BiRbS3Sn (space group P21/m) by r2SCAN + spin-orbit coupling → r2SCAN gap with the coupling 1.20 eV